DFT results

(O2)SnF5 (space group C2) | r2SCAN+rVV10 | mean electron effective mass 48.00 m_e
CrLaC (space group P4/nmm, No. 129) | r2SCAN+rVV10 | formation energy -0.14 eV/atom
AgHgSI (space group Pmma) | HSE06 | computed least direct gap 2.44 eV | computed band gap with spin-orbit coupling 2.27 eV | computed least direct gap with spin-orbit coupling 2.31 eV
Zr6Rb4CCl18 (space group C2/m, No. 12) | r2SCAN+rVV10 | elastic constant (C11) 29.0 GPa | elastic constant (C12) 20.2 GPa | elastic constant (C13) 8.2 GPa | elastic constant (C22) 20.4 GPa | elastic constant (C23) 6.0 GPa | elastic constant (C33) 33.0 GPa
Ga6V10N (space group P-31m, No. 162) | r2SCAN | net magnetic moment 0.02 μB/atom
Ca3SiN3F (space group C2/c) | r2SCAN | formation energy -1.91 eV/atom
C18H8F2S2 (space group P21/c, No. 14) | HSE06 | computed least direct gap 3.16 eV | computed band gap with spin-orbit coupling 3.16 eV
PtCu6Zn2 (space group C2/m) | r2SCAN | mean interband ε2 from 800 to 2500 nm 35
bismuth tungstate (space group C2/m, No. 12) | GW (G₀W₀@r2SCAN) | computed band gap 3.32 eV
MgCa5Se6 (space group C2/m, No. 12) | r2SCAN+rVV10 shifted to the HSE06 gap | refractive index at long wavelengths 2.28 | electronic permittivity 5.19 | refractive index at 589 nm 2.39 | birefringence at long wavelengths 0.000 | birefringence at 589 nm 0.000 | Abbe number 16
NH4NiWSe4 (space group P1, No. 1) | HSE06 | sizes of the largest moments within atomic spheres (Ni) 0.91 μB
IrRh4Ti5 (space group P4/mmm, No. 123) | r2SCAN | states at the Fermi level per eV per atom of its element (Ti 3d) 1.14 | states at the Fermi level per eV per atom of its element (Rh 4d) 0.42 | states at the Fermi level per eV per atom of its element (Ir 5d) 0.29
PdCs2BrCl5 (space group I4mm, No. 107) | r2SCAN+rVV10 | mean electron effective mass 0.82 m_e
CdBiSe2Br (space group Pnma, No. 62) | r2SCAN shifted to the HSE06 gap + SOC | refractive index at long wavelengths 3.12 | electronic permittivity 9.74 | refractive index at 589 nm 4.22 | birefringence at long wavelengths 0.344 | birefringence at 589 nm 1.252 | onset of direct absorption at 1 per μm 1.86 eV
In2Zr4CN (space group P-3m1, No. 164) | r2SCAN | mean Bader basin volume (Zr) 14.8 Å³ | mean Bader basin volume (In) 28.6 Å³ | mean Bader basin volume (C) 14.7 Å³ | mean Bader basin volume (N) 12.8 Å³
Sn2NaSb2 (space group R-3m, No. 166) | r2SCAN+rVV10 | mean Bader basin volume (Na) 10.7 Å³ | mean Bader basin volume (Sn) 27.6 Å³ | mean Bader basin volume (Sb) 42.6 Å³